DFT results

amorphous HfO2 with 6.7 OH/nm², reaction O-H* + Hf(OiPr)4 → O-Hf(OiPr)3* + iPrOH (Hf(OiPr)4 = tetraisopropoxohafnium) at a full inhibitor layer of (dimethylamino)trimethylsilane (bound by SiMe3(NMe2) + H* → SiC3H9* + C2H7N; 2.5 per nm²), at a gas pressure of 10 Pa, in a 1.19 nm² simulation cell by transition-state theory on ωB97M-V//r2SCAN+rVV10 (remark: not checked against measurements; a surface atom is drawn up, over an unknown barrier; crowded by its periodic images; from a constrained structure, not a true saddle; one patch of a glass that a learned potential made; the top may be a constrained point on the way into the layer; with estimated vibrations) -> Arrhenius activation energy of the reaction from the adsorbed state (250 °C) 1.32 eV, log10 of the rate constant of the reaction from the adsorbed state in s⁻¹ (250 °C) -1.0
bare TiN(100), reaction [C4H9S]* + InMe3 → Me* + [C4H9S]InMe2 (InMe3 = trimethylindium) at a full inhibitor layer of butanethiol (bound by BuSH → C4H9S* + ½ H2; 5.6 per nm²), less one molecule per cell,, 1.78 nm² cell, gas at 10 Pa by transition-state theory on r2SCAN+rVV10 (remark: not checked against measurements; from a constrained structure, not a true saddle; its electronic state is in doubt; the products lie above the transition state; the reference layer relaxed to a lower form; the top may be a constrained point on the way into the layer; with estimated vibrations) -> Arrhenius activation energy of the reaction from the adsorbed state (250 °C) 0.42 eV, log10 of the prefactor of the reaction from the adsorbed state in s⁻¹ (250 °C) 11.2, log10 of the rate constant of the reaction from the adsorbed state in s⁻¹ (250 °C) 7.2